[HSE06-D3//r2SCAN+rVV10] SiH3 adsorbed on hydroxylated α-quartz SiO2(0001) with 9.7 geminal OH groups per nm², molecular adsorption, coverage 0.70 nm⁻² (remark: the same calculation in r2SCAN+rVV10 missed its lab check): adsorption energy, negative when adsorption is favourable = -0.23 eV
[HSE06-D3//r2SCAN+rVV10] PH3 adsorbed on fluorinated monoclinic HfO2(001) with 7.6 bridging F per nm², molecular adsorption, coverage 0.95 nm⁻² (remark: not checked against measurements; one of several forms of this termination; the surface is metastable, as it has a lower form): adsorption energy, negative when adsorption is favourable = -0.93 eV
[HSE06-D3//r2SCAN+rVV10] B(NMe2)3 adsorbed on hydroxylated α-Al2O3(0001), with 15.3 bridging OH per nm², molecular adsorption, coverage 0.73 nm⁻² (remark: not checked against measurements): adsorption energy, negative when adsorption is favourable = -0.81 eV
[RPBE-D3//r2SCAN+rVV10] B2H6 adsorbed on Si(111), with one CH3 on each top Si atom, coverage 0.87 per nm², intact (remark: not checked against measurements): adsorption energy, negative when adsorption is favourable = -0.19 eV
[RPBE//rev-vdW-DF2] adsorbed Al(N(CH3)2)2Cl on the Al–Ni-terminated (110) surface of NiAl (remark: the same calculation in rev-vdW-DF2 missed its lab check): surface binding energy of the adsorbate, Eb (negative if bound) = -1.04 eV, formation energy referenced to solid Al and gas-phase CH4, NH3, HCl and H2 = 2.16 eV
[optB88-vdW//rev-vdW-DF2] MoOF3* on Mo(110) (remark: the same calculation in rev-vdW-DF2 missed its lab check): surface binding energy of the adsorbate, Eb (negative if bound) = -4.27 eV, formation energy taking Mo(s), HF(g), H2O(g) and H2(g) as the reference states = -4.57 eV